{"formula": "Si", "case": "pair made of an Au substitutional and the H interstitial (Au_Si–H_i), charge 0, spin 1, about Cs symmetry, nucleus: Si with 4 Si at 2.36 Å, 5.97 Å from the atom with the most spin, mean of 2 alike", "xc": "DD-PBE0 on HSE06 geometries", "remark": "the ground state is unsure", "Voronoi spin population of the atom [electrons]": 0.035}
{"formula": "monoclinic HfO2", "sg": "P2_1/c, No. 14", "case": "In replacing Hf (In_Hf), charge 0, spin 1/2, about C1 symmetry, nucleus: Hf with 7 O at 2.05 to 2.25 Å, 2.11 Å from the atom with the most spin", "xc": "r2SCAN on HSE06 geometries", "remark": "a lower, rearranged state exists", "Voronoi spin population of the atom [electrons]": -0.008}
{"formula": "4H-SiC", "sg": "P63mc", "case": "Cl on C's site next to interstitial H, 4H polytype, charge +1, spin 1/2, on the quasi-cubic site of C, about C1 symmetry, nucleus: Si with 4 C at 1.87 to 1.90 Å, 3.31 Å from the atom with the most spin", "xc": "DD-PBE0 on HSE06 geometries", "Voronoi spin population of the atom [electrons]": 0.018}